Calculated properties

MnFeO3 (#5) | PBE+U | maximum local magnetic moment 3.79 μ_B | μ0M 0.00 T | energetic preference for ferromagnetism over the lowest-lying alternative ordering -123 meV per magnetic atom